DFT results

crystal; symmetry; case; functional; remark; result
organosilicate glass (SiCOH) with 25% of its bridges as Si-CH2-Si (Si32C16O48H32 model); -; one NO molecule, at one cell's bottleneck, centred 1.82 Å from the nearest atom of the undisturbed glass, closest contact O to H 2.21 Å; rev-vdW-DF2 on r2SCAN+rVV10 geometries; "not checked against measurements; the glass is a bond-switching model; the search can miss sites where the gas takes an electron or reacts"; "Ea for permeation (highest transition state on the easiest route through the glass vs. the free gas) 0.11 eV; diffusion barrier (highest point on the lowest-barrier path through the glass, relative to the lowest-energy site) 0.39 eV"
amorphous oxide of In and Ga in the atomic ratio 1:2; -; In atom (bonded to 6 O at 2.09 to 2.62 Å), defect-free, quenched sample 2; LAK on r2SCAN geometries; "such values missed their lab check, which had only other elements; a learned potential made the glass"; ¹¹⁵In quadrupolar coupling constant C_Q 243 MHz
Ti-substituted HfO2 with the tetragonal P42/nmc structure and an Ti cation fraction of 12.5%; -; clamped to the polar phase's (001) plane at -2% biaxial strain, in its own lowest orientation, one quasi-random Hf28Ti4O64 cell; HSE06 on r2SCAN+rVV10 geometries; "not checked against measurements; the tetragonal cell is distorted, and is tetragonal only on average"; calculated band gap Eg (counting any defect levels) 5.00 eV
gallium arsenide (GaAs); F-43m, no. 216; N on As's site at the coherent twin boundary on (111), a rotation twin, charge 0; r2SCAN (VASP); -; "net atomic charge of N from Bader analysis, site nearest the fault plane -1.4 e; d_min(N–Ga) at the site closest to the fault plane 2.073 angstrom; N off-site displacement (site nearest the fault plane) 0.00 angstrom; QTAIM charge of N at a site remote from the fault -1.4 e; smallest nitrogen–gallium separation well away from the fault 2.075 angstrom; off-site shift Δr(N) at a site remote from the fault 0.00 angstrom"
amorphous SiO2 surface with OSiMe3 and OH coverages of 2.1 and 2.1 nm⁻², respectively; -; etch step (*O)3Si(OSi(CH3)3) + HF(g) → (*O)3SiF + Si(CH3)3(OH)(g) (HF replacing OSi(CH3)3), at the Si that starts bonded to O at 1.59, O at 1.61, O at 1.65 and O at 1.65 Å, whose 1.59 Å bond breaks, 1.45 nm² cell; transition-state theory on HSE06-D3(BJ)//r2SCAN+rVV10; "r2SCAN+rVV10 missed its lab check on barriers; one patch of a glass that a learned potential made; one site of one small amorphous model"; "base-10 logarithm of the reaction rate in s⁻¹ per unoccupied site, starting from the gaseous reactant at 1 Torr and 25 °C -10.2; base-10 logarithm of the reaction rate in s⁻¹ per unoccupied site, starting from the gaseous reactant at 1 Torr and 250 °C -4.7; base-10 logarithm of the reaction rate in s⁻¹ per unoccupied site, starting from the gaseous reactant at 1 Torr and 600 °C -1.7; log10 of the rate constant in s⁻¹ for passage from the adsorbed state through the TS at 25 °C -5.8; log10 of the rate constant in s⁻¹ for passage from the adsorbed state through the TS at 250 °C 2.2; log10 of the rate constant in s⁻¹ for passage from the adsorbed state through the TS at 600 °C 6.4"
unpassivated clean InAs(110) surface; -; reaction Sn (adatom) + In (top layer) → Sn (top layer) + In (adatom) (an adatom's exchange into the top layer), 1.57 nm² cell; rev-vdW-DF2//r2SCAN+rVV10; not checked against measurements; reaction energy (negative = exothermic) -0.54 eV
anatase TiO2 with 1 Mg for Ti and 1 interstitial Mg in 16 formula units; -; lowest arrangement found, stress-free, space group Pmm2, the ideal anatase cell's axes a ≤ b; PBEsol; "not checked against measurements; includes local shifts around the defects"; "mean Ti polar displacement along the a axis 0.000 angstrom; avg. Ti polar shift ∥ b 0.000 angstrom; average polar shift of Ti in the c direction 0.004 angstrom"
vanadium (V); Im-3m, no. 229; O trapped at a vacancy, O next to 5 V, including the vacancy's formation, O taken from O2 gas; RPBE on rescaled r2SCAN geometries; "not checked against measurements; run without spin, though r2SCAN would give the crystal moments"; "solution energy E_sol excluding zero-point energy -1.93 eV; E_sol incl. r2SCAN ZPE -1.88 eV"
a bilayer of WSSe (Se-W-S from the bottom) on MoSSe (S-Mo-Se from the bottom) sliding from AbA BaB to AbA CbC stacking; -; sites lettered from the bottom, anions in capitals, strained to a common lattice; optB86b-vdW; not checked against measurements; "lattice constant a 3.229 angstrom; change in the electrostatic potential jump, upper minus lower vacuum -4.3 mV; 2D ferroelectric polarization (half the magnitude of the out-of-plane dipole change per area on switching) 0.019 pC/m"
gaseous VBr3; -; -; ωB97M-V//PBE0-D3(BJ); the program warned about an electronic state; EBS − ET (broken-symmetry singlet vs triplet) 39.7 kJ mol⁻¹
one Cr atom on free-standing single-layer h-BN with one missing B atom, under 6% biaxial tensile strain; -; where it lands, in a periodic sheet of 71 atoms; HSE06+rVV10 on r2SCAN+rVV10 geometries; -; "E_HOMO − E_vac (atom side) -6.31 eV; lowest unoccupied eigenvalue aligned to the electrostatic vacuum potential on the atom's side -2.52 eV"
gaseous AlMe(NEt2); -; name: (diethylamido)(methyl)aluminium; PBE0-D3(BJ)//ωB97X-D3(BJ); not checked against measurements; "vertical IE 7.09 eV; adiabatic ionization energy 5.75 eV; E(neutral) − E(anion) with both at the neutral equilibrium geometry 0.58 eV; EA (adiabatic) 0.92 eV; negative-ion vertical detachment energy 1.17 eV"
amorphous oxide of In and Zn in the atomic ratio 1:3; -; "Zn atom (with a share of the trapped electrons; neighbours O at 1.94, 2.03 and 2.13 Å; nearest metal Zn at 2.40 Å; 3.83 Å from the defect) at an O vacancy holding one H (charge -1; as H on metal; the missing O was bonded to 2 In and 2 Zn; nearest metals Zn at 1.8 Å, In at 2.0 Å, In at 2.3 Å, Zn at 2.4 Å and Zn at 3.3 Å)"; r2SCAN ΔSCF; "not checked against measurements; a learned potential made the glass; it may ionize in a larger cell; metals trap two of the electrons, and in HSE06 such forms are almost never as stable as charge +1; without the cell's charged background, about 0.2 eV higher per unit of positive charge"; Zn 2p core-level binding energy shift relative to the Zn average in the defect-free film -0.31 eV
4H-silicon carbide; -; beryllium-oxygen pair (Be_Si–O_i), 4H polytype, charge -2, Cs symmetry, local vibrational mode: the highest of 5, mainly a stretch of C-O; r2SCAN; -; "mode kinetic energy fraction on the defect O 0.47; mode KE fraction on one C (1.42 Å from defect O) 0.44; mode kinetic energy fraction on the defect Be 0.06; inclination to the c axis of the motion of the oxygen atom in the defect 13 degrees"
wurtzite AlN; P63mc; Zr on Al's site, net spin 0 μB at charge +1 and 1 μB at charge 0; DD-r2SCAN; -; "(+1/0) CTL above the VBM 5.10 eV; donor ionization energy (+1/0) 1.55 eV"
Si-O bond-breaking step in wet etching of borosilicate glass (cluster model Si(OH)3-OB(OH)3⁻) by aqueous OH⁻; -; 3 further explicit waters, etchant at 1 mol/L, an alternative to the lowest path found, associative path; LC-ωPBE-D3(BJ)/SMD//B3LYP-D4; "this method missed its lab check; continuum solvation is poor at so high a charge"; Gibbs free energy barrier at 25 °C (largest rise from the reactants or any preceding minimum) 73.3 kJ mol⁻¹